DFT results

[HSE06] orthorhombic Mn2YSrO6 (Pmn2_1, no. 31): largest sphere-integrated Mn moment magnitude = 3.14 μB
[r2SCAN] ZrPt4Al3 (R-3m): calculated electronic band gap = 0.0 eV